First-principles data

low-cristobalite SiO₂ (101) facet terminated by single silanols at 4.9/nm², O atom (in C5CrO5; bonded to C; accepting an H bond from O; one of 4 alike) of the adsorbed product of the step Cr(CO)6 → Cr(CO)5* + CO, at a coverage of 0.61/nm² by r²SCAN ΔSCF on r²SCAN+rVV10 geometries (remark: its lab check passed, but had no case like this; the product may have lower forms) → EB(O 1s) (adsorbate-free surface E_vac = 0, calibrated to one experimental line) 538.83 eV, binding energy offset of the oxygen 1s photoemission peak from the substrate's own peak 0.86 eV, O 1s core-level shift excluding final-state screening, relative to the same line of the substrate 1.56 eV, final-state term of ΔEB(O 1s) relative to the substrate peak -0.70 eV